Computed values

We ran DFT (PBEsol) on AuNiRu₄ (space group P4/mmm) and found that its formation energy is 0.2 eV/atom. We ran HSEsol on Sn₂Au₂CuAg₃ (space group Amm2) (fixed Ag₃CuNi₂Sn₂ cell) and found that its calculated band gap Eg is 0.0 eV. We ran DFT (r2SCAN) on Al₂Ti₃Zr₃Si (space group P6̄2m) (fixed Zr₃Ti₃Sn₂Si cell) and found that its mean nearest-neighbour distance is 2.757 Å and its average Al-site bond length (9 nearest neighbors) is 2.915 Å. When HP3-SiS₂ ((100) biaxial strain, ε = -0.8%) is calculated with hybrid DFT (HSE06), the calculated minimum direct band gap is 4.279 eV. We ran rev-vdW-DF2 on GaInSSe (space group P3m1) ((0001) biaxial strain, ε = +0.75%) and found that its calculated minimum direct band gap is 0.344 eV. When HfZrIn (space group P63/mmc) is calculated with PET-OMAD-S (machine-learned potential), the elastic tensor component C44 is 42.13 GPa, the max. Γ phonon freq. (computed cell) is 171.2 cm⁻¹, the energy relative to the composition-weighted average of Zr₂In and Hf₂In in their P63/mmc forms is 3.477 meV atom⁻¹, the Poisson's ratio (Voigt–Reuss–Hill average) is 0.298, the polycrystalline longitudinal sound velocity is 4.093 km s⁻¹ and the vt (polycrystal) is 2.194 km s⁻¹. We ran PET-OMat-S (machine-learned potential) on Ta5Ni (space group P-1) and found that its volume is 17 A^3/atom. When Al3P2As (space group Pmm2) is calculated with mBJ, the calculated band gap Eg is 2.1 eV.